First-principles data

| crystal | space group | functional | result |
|---|---|---|---|
| MgAg6In | Amm2 | r2SCAN | interband imaginary permittivity ε″ at 3 eV 4.3; interband imaginary permittivity ε″ at 5 eV 3.6 |
| Mo13W3 | Amm2, No. 38 | r2SCAN | resistivity–mean free path product along the worst axis 7.46 ×10⁻¹⁶ Ω m² |